{"compound": "orthorhombic Ta₂W₃Al₆", "space_group": "Amm2, orthorhombic", "method": "r2SCAN meta-GGA", "avg. distance from W to its 13 NNs [angstrom]": 2.865}